| formula | space group | method | mean distance from the Ti site to its 2 nearest neighbours [Å] |
|---|---|---|---|
| monoclinic SnTiS<sub>2</sub>Te<sub>2</sub> | C2, No. 5 | HSE06 hybrid DFT | 2.253 |